Relaxed structures from a DFT study of a neutral In atom on Si's site in clean Si(001)-2×1, strained by −3.0% in its plane

They can include metastable forms and reference structures, such as a clean host or a free molecule. Learned potentials proposed many of the starting structures, and made any amorphous part.

A slab (H32InSi223, net moment 1 μB), relaxed in r2SCAN+rVV10 with the first 64 atoms held:
256
Lattice="14.9135 0 0 0 14.9135 0 0 0 32.5" pbc="T T F"
H 1.111 1.864 6
H 2.618 1.864 6
H 4.839 1.864 6
H 6.346 1.864 6
H 8.568 1.864 6
H 10.074 1.864 6
H 12.296 1.864 6
H 13.803 1.864 6
H 1.111 5.593 6
H 2.618 5.593 6
H 4.839 5.593 6
H 6.346 5.593 6
H 8.568 5.593 6
H 10.074 5.593 6
H 12.296 5.593 6
H 13.803 5.593 6
H 1.111 9.321 6
H 2.618 9.321 6
H 4.839 9.321 6
H 6.346 9.321 6
H 8.568 9.321 6
H 10.074 9.321 6
H 12.296 9.321 6
H 13.803 9.321 6
H 1.111 13.049 6
H 2.618 13.049 6
H 4.839 13.049 6
H 6.346 13.049 6
H 8.568 13.049 6
H 10.074 13.049 6
H 12.296 13.049 6
H 13.803 13.049 6
Si 0 1.864 6.993
Si 3.728 1.864 6.993
Si 7.457 1.864 6.993
Si 11.185 1.864 6.993
Si 0 5.593 6.993
Si 3.728 5.593 6.993
Si 7.457 5.593 6.993
Si 11.185 5.593 6.993
Si 0 9.321 6.993
Si 3.728 9.321 6.993
Si 7.457 9.321 6.993
Si 11.185 9.321 6.993
Si 0 13.049 6.993
Si 3.728 13.049 6.993
Si 7.457 13.049 6.993
Si 11.185 13.049 6.993
Si 0 0 8.38
Si 3.728 0 8.38
Si 7.457 0 8.38
Si 11.185 0 8.38
Si 0 3.728 8.38
Si 3.728 3.728 8.38
Si 7.457 3.728 8.38
Si 11.185 3.728 8.38
Si 0 7.457 8.38
Si 3.728 7.457 8.38
Si 7.457 7.457 8.38
Si 11.185 7.457 8.38
Si 0 11.185 8.38
Si 3.728 11.185 8.38
Si 7.457 11.185 8.38
Si 11.185 11.185 8.38
Si 5.593 0 9.771
Si 9.321 0 9.764
Si 13.049 0.001 9.771
Si 1.864 3.729 9.765
Si 5.593 3.729 9.771
Si 9.321 3.728 9.764
Si 13.049 3.729 9.772
Si 1.864 7.455 9.764
Si 5.593 7.457 9.771
Si 9.321 7.456 9.764
Si 13.049 7.457 9.771
Si 1.865 11.186 9.765
Si 5.593 11.185 9.771
Si 9.321 11.185 9.764
Si 13.049 11.185 9.771
Si 1.864 14.911 9.767
Si 1.865 1.864 11.149
Si 9.321 1.864 11.149
Si 9.32 5.593 11.15
Si 1.866 9.32 11.147
Si 9.321 9.32 11.149
Si 9.319 13.048 11.149
Si 5.595 1.865 11.162
Si 13.048 1.865 11.163
Si 1.864 5.592 11.152
Si 5.593 5.593 11.163
Si 13.048 5.594 11.163
Si 5.595 9.321 11.161
Si 13.048 9.321 11.162
Si 1.864 13.047 11.156
Si 5.594 13.049 11.163
Si 13.047 13.05 11.162
Si 0.007 1.865 12.543
Si 3.723 1.867 12.543
Si 7.466 1.865 12.545
Si 11.176 1.865 12.546
Si 0.005 5.593 12.547
Si 3.723 5.594 12.546
Si 7.465 5.593 12.547
Si 11.175 5.593 12.546
Si 0.009 9.319 12.54
Si 3.724 9.321 12.542
Si 7.465 9.319 12.545
Si 11.176 9.319 12.546
Si 0.002 13.045 12.548
Si 7.464 13.048 12.547
Si 11.175 13.047 12.544
Si 3.725 13.051 12.549
Si 0.018 0 13.931
Si 3.728 0.006 13.935
Si 7.476 0.001 13.935
Si 0.005 3.728 13.935
Si 3.715 3.73 13.935
Si 7.467 3.729 13.936
Si 11.165 3.729 13.936
Si 0.015 7.46 13.934
Si 3.722 7.46 13.934
Si 7.475 7.457 13.937
Si 11.172 7.456 13.937
Si 0 11.176 13.935
Si 3.717 11.183 13.935
Si 7.466 11.182 13.936
Si 11.163 11.184 13.934
Si 11.174 14.912 13.932
Si 1.874 0.008 15.341
Si 5.605 0.009 15.305
Si 1.86 3.735 15.344
Si 5.591 3.731 15.303
Si 13.04 3.723 15.301
Si 1.87 7.466 15.344
Si 5.599 7.46 15.302
Si 13.051 7.453 15.298
Si 1.858 11.192 15.337
Si 5.593 11.179 15.305
Si 13.034 11.161 15.302
Si 13.053 14.904 15.291
Si 9.327 0.001 15.351
Si 9.315 3.73 15.354
Si 9.324 7.455 15.357
Si 9.314 11.179 15.353
Si 1.868 1.871 16.741
Si 5.608 1.874 16.692
Si 13.039 1.852 16.673
Si 1.865 5.602 16.739
Si 5.595 5.597 16.682
Si 13.047 5.591 16.677
Si 1.854 9.334 16.739
Si 5.598 9.317 16.692
Si 13.011 9.301 16.7
Si 9.323 13.047 16.746
Si 13.064 13.033 16.662
Si 1.877 13.056 16.734
Si 5.599 13.051 16.675
Si 9.323 1.865 16.753
Si 9.317 5.592 16.758
Si 9.314 9.317 16.761
Si 11.217 1.849 18.111
Si 3.767 1.887 18.098
Si 7.438 1.88 18.127
Si 14.874 1.857 18.082
Si 3.76 5.614 18.098
Si 7.418 5.6 18.118
Si 11.222 5.583 18.106
Si 14.881 5.595 18.093
Si 7.426 9.309 18.129
Si 14.862 9.325 18.087
Si 3.753 9.352 18.093
Si 11.236 13.018 18.077
Si 14.896 13.049 18.084
Si 3.77 13.07 18.097
Si 7.424 13.055 18.102
Si 11.185 9.273 18.154
Si 3.779 0.024 19.483
Si 7.39 0.002 19.5
Si 11.273 3.724 19.494
Si 14.877 3.72 19.465
Si 3.811 3.754 19.487
Si 7.445 3.751 19.526
Si 7.377 7.447 19.537
Si 3.735 7.492 19.473
Si 14.807 7.465 19.473
Si 3.813 11.213 19.493
Si 7.425 11.19 19.495
Si 11.265 11.172 19.494
Si 14.891 11.188 19.474
Si 11.239 14.87 19.468
Si 14.857 14.909 19.473
Si 11.139 7.394 19.563
Si 1.877 3.72 20.748
Si 9.326 14.822 20.75
Si 1.858 0.013 20.761
Si 9.382 3.713 20.807
Si 1.809 7.482 20.75
Si 9.346 11.142 20.775
Si 1.892 11.186 20.768
Si 9.229 7.27 20.92
Si 5.573 0.046 20.988
Si 13.093 3.728 20.976
Si 5.619 3.77 20.986
Si 13.002 7.449 20.975
Si 5.524 7.51 20.973
Si 5.627 11.234 20.991
Si 13.096 11.194 20.967
Si 13.044 14.897 20.953
Si 9.367 1.786 22.059
Si 1.892 1.871 22.145
Si 1.752 5.599 22.075
Si 9.353 9.244 22.107
Si 1.876 13.059 22.118
Si 1.87 9.326 22.153
Si 9.326 12.989 22.185
Si 13.09 1.842 22.367
Si 5.618 1.919 22.411
Si 9.242 5.416 22.411
Si 13.044 5.593 22.406
Si 5.47 5.655 22.366
Si 13.077 9.327 22.375
Si 5.573 9.372 22.411
Si 5.611 13.105 22.42
Si 13.067 13.053 22.399
Si 7.639 1.896 23.588
Si 11.135 1.943 23.623
Si 3.507 5.523 23.588
Si 11.128 9.438 23.642
Si 7.583 9.456 23.613
Si 0.108 1.74 23.693
Si 3.668 2.044 23.715
Si 0.059 5.712 23.693
Si 0.089 9.204 23.708
Si 3.64 9.489 23.736
Si 11.128 12.922 23.719
Si 3.638 12.99 23.68
Si 0.112 13.171 23.68
Si 11.172 5.431 23.786
Si 7.533 13.346 23.765
Si 2.747 0.063 24.44
Si 0.984 3.736 24.431
Si 8.526 3.864 24.441
In 7.011 5.816 24.397
Si 2.689 7.509 24.42
Si 0.998 11.187 24.441
Si 8.534 11.401 24.389
Si 10.198 14.912 24.415
Si 10.353 7.456 24.489
Si 0.548 0 25.23
Si 8.016 0.207 25.223
Si 10.734 3.625 25.228
Si 3.187 3.818 25.204
Si 0.501 7.455 25.237
Si 8.194 7.884 25.226
Si 10.704 11.162 25.237
Si 3.195 11.252 25.236

A slab (H32InSi223, net moment 1 μB), relaxed in r2SCAN+rVV10 with the first 64 atoms held:
256
Lattice="14.9135 0 0 0 14.9135 0 0 0 32.5" pbc="T T F"
H 1.111 1.864 6
H 2.618 1.864 6
H 4.839 1.864 6
H 6.346 1.864 6
H 8.568 1.864 6
H 10.074 1.864 6
H 12.296 1.864 6
H 13.803 1.864 6
H 1.111 5.593 6
H 2.618 5.593 6
H 4.839 5.593 6
H 6.346 5.593 6
H 8.568 5.593 6
H 10.074 5.593 6
H 12.296 5.593 6
H 13.803 5.593 6
H 1.111 9.321 6
H 2.618 9.321 6
H 4.839 9.321 6
H 6.346 9.321 6
H 8.568 9.321 6
H 10.074 9.321 6
H 12.296 9.321 6
H 13.803 9.321 6
H 1.111 13.049 6
H 2.618 13.049 6
H 4.839 13.049 6
H 6.346 13.049 6
H 8.568 13.049 6
H 10.074 13.049 6
H 12.296 13.049 6
H 13.803 13.049 6
Si 0 1.864 6.993
Si 3.728 1.864 6.993
Si 7.457 1.864 6.993
Si 11.185 1.864 6.993
Si 0 5.593 6.993
Si 3.728 5.593 6.993
Si 7.457 5.593 6.993
Si 11.185 5.593 6.993
Si 0 9.321 6.993
Si 3.728 9.321 6.993
Si 7.457 9.321 6.993
Si 11.185 9.321 6.993
Si 0 13.049 6.993
Si 3.728 13.049 6.993
Si 7.457 13.049 6.993
Si 11.185 13.049 6.993
Si 0 0 8.38
Si 3.728 0 8.38
Si 7.457 0 8.38
Si 11.185 0 8.38
Si 0 3.728 8.38
Si 3.728 3.728 8.38
Si 7.457 3.728 8.38
Si 11.185 3.728 8.38
Si 0 7.457 8.38
Si 3.728 7.457 8.38
Si 7.457 7.457 8.38
Si 11.185 7.457 8.38
Si 0 11.185 8.38
Si 3.728 11.185 8.38
Si 7.457 11.185 8.38
Si 11.185 11.185 8.38
Si 1.865 0 9.764
Si 5.593 -0.001 9.771
Si 9.321 0 9.764
Si 13.049 0 9.771
Si 1.864 3.729 9.765
Si 5.593 3.728 9.771
Si 9.321 3.729 9.764
Si 13.049 3.728 9.771
Si 1.864 7.457 9.765
Si 5.593 7.456 9.772
Si 9.321 7.457 9.764
Si 13.049 7.456 9.772
Si 1.864 11.188 9.766
Si 5.593 11.185 9.771
Si 9.321 11.185 9.764
Si 13.049 11.185 9.771
Si 1.866 1.864 11.148
Si 9.321 1.864 11.149
Si 9.32 5.592 11.149
Si 1.865 9.322 11.149
Si 9.321 9.321 11.149
Si 9.32 13.05 11.149
Si 5.594 1.864 11.162
Si 13.048 1.864 11.162
Si 1.864 5.593 11.152
Si 5.593 5.591 11.163
Si 13.049 5.591 11.163
Si 5.594 9.32 11.162
Si 13.049 9.321 11.163
Si 5.594 13.049 11.163
Si 13.047 13.049 11.162
Si 1.864 13.053 11.154
Si 0.008 1.863 12.542
Si 3.722 1.863 12.543
Si 7.465 1.864 12.545
Si 11.176 1.865 12.545
Si 0.006 5.59 12.547
Si 3.722 5.591 12.546
Si 7.465 5.591 12.546
Si 11.176 5.593 12.545
Si 0.008 9.322 12.545
Si 3.722 9.32 12.544
Si 7.465 9.321 12.546
Si 11.177 9.322 12.546
Si 3.724 13.05 12.548
Si 7.465 13.05 12.547
Si 0.003 13.053 12.546
Si 11.175 13.052 12.544
Si -0.001 0.004 13.937
Si 3.716 0.002 13.937
Si 7.466 0.001 13.936
Si 11.164 0.002 13.936
Si 0.016 3.722 13.934
Si 3.721 3.725 13.934
Si 7.475 3.726 13.936
Si 11.174 3.729 13.935
Si 0.006 7.456 13.934
Si 3.713 7.456 13.934
Si 7.466 7.456 13.934
Si 11.166 7.457 13.934
Si 0.021 11.188 13.932
Si 3.725 11.183 13.935
Si 7.476 11.185 13.935
Si 11.175 11.188 13.932
Si 5.593 0.005 15.305
Si 13.034 0.019 15.307
Si 1.87 3.717 15.346
Si 5.599 3.725 15.3
Si 13.052 3.727 15.297
Si 1.859 7.45 15.345
Si 5.59 7.456 15.3
Si 13.041 7.462 15.299
Si 1.874 11.182 15.346
Si 5.603 11.182 15.302
Si 13.056 11.198 15.291
Si 1.856 14.902 15.34
Si 9.314 0.004 15.354
Si 9.325 3.728 15.354
Si 9.315 7.456 15.351
Si 9.327 11.187 15.351
Si 1.854 1.846 16.738
Si 5.598 1.868 16.691
Si 13.018 1.88 16.701
Si 1.864 5.583 16.74
Si 5.593 5.589 16.677
Si 13.051 5.592 16.672
Si 1.866 9.315 16.741
Si 5.603 9.317 16.684
Si 9.324 9.321 16.749
Si 13.048 9.335 16.668
Si 1.876 13.044 16.748
Si 5.596 13.05 16.678
Si 13.057 13.062 16.672
Si 9.316 1.867 16.76
Si 9.319 5.592 16.751
Si 9.322 13.052 16.75
Si 3.753 1.827 18.091
Si 7.426 1.878 18.127
Si 11.189 1.9 18.15
Si 14.867 1.855 18.092
Si 3.761 5.571 18.095
Si 7.419 5.588 18.107
Si 11.225 5.598 18.097
Si 14.88 5.585 18.095
Si 3.766 9.303 18.095
Si 7.433 9.315 18.115
Si 11.226 9.341 18.099
Si 14.876 9.325 18.088
Si 3.774 13.037 18.11
Si 7.421 13.049 18.105
Si 14.888 13.047 18.095
Si 11.229 13.075 18.093
Si 7.422 -0.001 19.497
Si 11.258 0.011 19.508
Si 3.732 3.689 19.463
Si 7.371 3.745 19.528
Si 14.814 3.716 19.477
Si 11.155 3.783 19.548
Si 3.812 7.436 19.48
Si 7.446 7.444 19.503
Si 11.299 7.467 19.47
Si 14.884 7.459 19.47
Si 3.773 11.162 19.487
Si 7.385 11.186 19.498
Si 11.228 11.217 19.48
Si 14.845 11.183 19.484
Si 3.821 14.894 19.512
Si 14.885 14.908 19.485
Si 9.334 0.05 20.787
Si 1.818 3.705 20.755
Si 1.887 7.458 20.752
Si 9.397 7.505 20.753
Si 1.851 11.173 20.765
Si 9.31 11.265 20.765
Si 1.891 14.909 20.772
Si 9.238 3.882 20.891
Si 5.517 3.667 20.963
Si 13.007 3.724 20.975
Si 5.625 7.421 20.97
Si 13.099 7.448 20.979
Si 5.57 11.146 20.989
Si 13.03 11.189 20.97
Si 5.641 14.886 21.015
Si 13.088 14.903 20.982
Si 9.326 1.935 22.13
Si 1.798 5.583 22.093
Si 1.882 9.311 22.14
Si 9.36 9.385 22.086
Si 1.869 13.038 22.128
Si 1.873 1.857 22.15
Si 9.309 13.105 22.182
Si 5.487 5.537 22.342
Si 9.365 5.782 22.301
Si 5.613 1.84 22.447
Si 13.063 1.858 22.393
Si 13.067 5.575 22.403
Si 5.61 9.267 22.404
Si 13.076 9.323 22.384
Si 5.604 13 22.425
Si 13.056 13.038 22.411
Si 3.554 5.676 23.623
Si 7.611 9.263 23.62
Si 3.647 1.712 23.725
Si 11.107 1.761 23.662
Si 7.61 1.858 23.708
Si 0.092 1.976 23.706
Si 0.084 5.463 23.692
Si 3.658 9.156 23.706
Si 11.126 9.195 23.662
Si 0.104 9.433 23.694
Si 0.103 12.919 23.692
Si 3.634 13.126 23.691
Si 11.104 13.155 23.713
Si 11.187 5.72 23.774
Si 7.528 12.77 23.761
In 7.221 5.124 24.154
Si 8.641 7.271 24.302
Si 2.709 3.691 24.43
Si 0.995 7.444 24.433
Si 2.743 11.138 24.441
Si 10.204 11.152 24.435
Si 8.486 14.746 24.415
Si 0.995 14.904 24.443
Si 10.247 3.723 24.501
Si 10.669 0.01 25.223
Si 0.519 3.723 25.239
Si 3.197 7.394 25.214
Si 8.014 10.98 25.227
Si 0.544 11.173 25.233
Si 3.192 14.868 25.236
Si 10.765 7.49 25.281
Si 8.225 3.267 25.587

A slab (H32InSi223, net moment 1 μB), relaxed in r2SCAN+rVV10 with the first 64 atoms held:
256
Lattice="14.9135 0 0 0 14.9135 0 0 0 32.5" pbc="T T F"
H 1.111 1.864 6
H 2.618 1.864 6
H 4.839 1.864 6
H 6.346 1.864 6
H 8.568 1.864 6
H 10.074 1.864 6
H 12.296 1.864 6
H 13.803 1.864 6
H 1.111 5.593 6
H 2.618 5.593 6
H 4.839 5.593 6
H 6.346 5.593 6
H 8.568 5.593 6
H 10.074 5.593 6
H 12.296 5.593 6
H 13.803 5.593 6
H 1.111 9.321 6
H 2.618 9.321 6
H 4.839 9.321 6
H 6.346 9.321 6
H 8.568 9.321 6
H 10.074 9.321 6
H 12.296 9.321 6
H 13.803 9.321 6
H 1.111 13.049 6
H 2.618 13.049 6
H 4.839 13.049 6
H 6.346 13.049 6
H 8.568 13.049 6
H 10.074 13.049 6
H 12.296 13.049 6
H 13.803 13.049 6
Si 0 1.864 6.993
Si 3.728 1.864 6.993
Si 7.457 1.864 6.993
Si 11.185 1.864 6.993
Si 0 5.593 6.993
Si 3.728 5.593 6.993
Si 7.457 5.593 6.993
Si 11.185 5.593 6.993
Si 0 9.321 6.993
Si 3.728 9.321 6.993
Si 7.457 9.321 6.993
Si 11.185 9.321 6.993
Si 0 13.049 6.993
Si 3.728 13.049 6.993
Si 7.457 13.049 6.993
Si 11.185 13.049 6.993
Si 0 0 8.38
Si 3.728 0 8.38
Si 7.457 0 8.38
Si 11.185 0 8.38
Si 0 3.728 8.38
Si 3.728 3.728 8.38
Si 7.457 3.728 8.38
Si 11.185 3.728 8.38
Si 0 7.457 8.38
Si 3.728 7.457 8.38
Si 7.457 7.457 8.38
Si 11.185 7.457 8.38
Si 0 11.185 8.38
Si 3.728 11.185 8.38
Si 7.457 11.185 8.38
Si 11.185 11.185 8.38
Si 5.593 0 9.771
Si 9.321 0 9.764
Si 13.049 0.001 9.771
Si 1.864 3.729 9.764
Si 5.593 3.729 9.771
Si 9.321 3.729 9.764
Si 13.049 3.729 9.772
Si 1.865 7.456 9.764
Si 5.593 7.456 9.771
Si 9.321 7.456 9.764
Si 13.049 7.457 9.771
Si 1.864 11.186 9.765
Si 5.593 11.185 9.771
Si 9.321 11.185 9.764
Si 13.049 11.185 9.771
Si 1.864 14.911 9.767
Si 1.865 1.865 11.15
Si 9.322 1.865 11.149
Si 9.32 5.593 11.149
Si 1.866 9.32 11.148
Si 9.321 9.32 11.148
Si 9.319 13.049 11.149
Si 5.595 1.866 11.162
Si 13.049 1.865 11.163
Si 1.864 5.593 11.151
Si 5.594 5.593 11.163
Si 13.048 5.593 11.163
Si 5.595 9.32 11.161
Si 13.048 9.32 11.162
Si 1.863 13.047 11.156
Si 5.594 13.05 11.163
Si 13.047 13.05 11.162
Si 0.009 1.867 12.545
Si 3.724 1.866 12.543
Si 7.466 1.865 12.546
Si 11.177 1.866 12.546
Si 0.006 5.594 12.546
Si 3.723 5.594 12.545
Si 7.465 5.593 12.546
Si 11.175 5.594 12.545
Si 0.008 9.319 12.541
Si 3.724 9.319 12.543
Si 7.466 9.319 12.545
Si 11.176 9.319 12.545
Si 0.001 13.046 12.548
Si 7.464 13.048 12.548
Si 11.174 13.049 12.544
Si 3.725 13.05 12.549
Si 0.012 0.002 13.932
Si 3.72 0.005 13.935
Si 7.469 0.001 13.934
Si 11.167 0 13.932
Si 0.013 3.732 13.937
Si 3.722 3.73 13.933
Si 7.476 3.729 13.936
Si 11.173 3.731 13.935
Si 0.007 7.459 13.934
Si 3.715 7.458 13.936
Si 7.467 7.456 13.936
Si 11.164 7.456 13.937
Si 0.006 11.177 13.935
Si 3.726 11.181 13.933
Si 7.474 11.18 13.936
Si 11.171 11.184 13.932
Si 1.865 0.005 15.343
Si 5.596 0.003 15.303
Si 13.045 0.002 15.291
Si 1.87 3.736 15.344
Si 5.599 3.728 15.3
Si 13.049 3.732 15.302
Si 1.859 7.463 15.345
Si 5.591 7.455 15.303
Si 13.041 7.456 15.299
Si 1.868 11.19 15.333
Si 5.602 11.174 15.304
Si 13.041 11.167 15.303
Si 9.318 0.002 15.35
Si 9.326 3.732 15.355
Si 9.314 7.455 15.356
Si 9.325 11.179 15.352
Si 1.864 1.872 16.739
Si 5.605 1.869 16.686
Si 13.04 1.865 16.675
Si 1.863 5.601 16.744
Si 5.595 5.59 16.682
Si 13.04 5.597 16.684
Si 1.855 9.334 16.735
Si 5.597 9.311 16.694
Si 13.012 9.305 16.697
Si 5.604 13.044 16.673
Si 9.328 13.047 16.744
Si 13.068 13.045 16.659
Si 1.883 13.05 16.734
Si 9.325 1.866 16.751
Si 9.318 5.593 16.761
Si 9.313 9.316 16.759
Si 3.764 1.87 18.092
Si 7.435 1.874 18.118
Si 11.219 1.871 18.113
Si 14.873 1.873 18.088
Si 3.762 5.608 18.099
Si 7.417 5.588 18.117
Si 11.215 5.599 18.12
Si 14.875 5.6 18.096
Si 3.75 9.337 18.092
Si 7.426 9.306 18.13
Si 11.186 9.277 18.149
Si 14.864 9.339 18.082
Si 3.778 13.047 18.097
Si 7.429 13.038 18.1
Si 11.242 13.042 18.075
Si 14.9 13.055 18.081
Si 3.817 0.003 19.476
Si 14.906 0.004 19.467
Si 3.757 3.737 19.475
Si 7.401 3.734 19.525
Si 11.209 3.74 19.509
Si 14.819 3.733 19.481
Si 7.409 7.435 19.528
Si 3.775 7.482 19.481
Si 14.844 7.479 19.463
Si 3.789 11.189 19.498
Si 7.393 11.181 19.504
Si 11.242 11.187 19.471
Si 14.86 11.2 19.476
Si 7.44 14.905 19.481
Si 11.294 14.898 19.468
Si 11.174 7.412 19.583
Si 1.828 3.72 20.748
Si 1.844 7.474 20.746
Si 9.379 14.858 20.737
Si 1.907 0.005 20.763
Si 9.31 3.746 20.836
Si 1.862 11.188 20.765
Si 9.331 11.155 20.755
Si 9.253 7.325 20.929
Si 5.63 0 20.963
Si 13.112 0.002 20.956
Si 5.554 3.743 20.97
Si 13.018 3.75 20.993
Si 5.579 7.502 20.975
Si 13.06 7.476 20.979
Si 5.589 11.186 21.01
Si 13.047 11.21 20.958
Si 9.425 1.807 22.082
Si 1.89 1.87 22.137
Si 1.735 5.597 22.082
Si 1.887 9.323 22.135
Si 9.345 9.301 22.129
Si 9.351 13.016 22.137
Si 1.887 13.053 22.13
Si 5.442 5.627 22.339
Si 5.576 1.871 22.371
Si 13.094 1.858 22.377
Si 9.24 5.455 22.437
Si 13.03 5.631 22.415
Si 13.088 9.358 22.379
Si 5.617 13.071 22.414
Si 13.078 13.064 22.393
Si 5.643 9.331 22.458
Si 7.584 1.915 23.559
Si 3.498 5.719 23.587
Si 3.657 1.748 23.716
Si 11.156 1.774 23.66
Si 0.113 1.983 23.69
Si 0.044 5.479 23.702
Si 3.657 9.193 23.704
Si 11.142 9.275 23.662
Si 0.116 9.447 23.693
Si 7.637 9.551 23.723
Si 0.116 12.938 23.688
Si 7.584 13.006 23.699
Si 3.656 13.163 23.697
Si 11.132 13.193 23.694
Si 11.138 5.72 23.777
Si 1.015 0.006 24.441
Si 8.582 0.04 24.41
Si 2.704 3.725 24.413
In 6.967 5.815 24.365
Si 0.988 7.451 24.438
Si 2.752 11.178 24.444
Si 10.2 11.239 24.44
Si 8.461 3.839 24.463
Si 8.608 7.688 24.66
Si 10.736 3.711 24.878
Si 10.762 0.039 25.227
Si 0.515 3.729 25.229
Si 3.195 7.418 25.207
Si 10.838 7.563 25.235
Si 0.552 11.194 25.23
Si 3.213 14.906 25.235
Si 8.011 11.296 25.274
